DFT results

At the r2SCAN meta-GGA level, HfZr3N [Pmn21, orthorhombic] shows a density of 8.06 g/cm³, a ΔE vs. competing phases of 17 meV/atom, a cohesive energy (E_coh) of 6.47 eV atom⁻¹ and a density of states at the Fermi level of 0.61 per eV per atom.